{"formula": "SrCa3Au2O4Cl2", "sg": "Pm", "xc": "DFT-HSE06", "calculated band gap Eg [eV]": 4.07}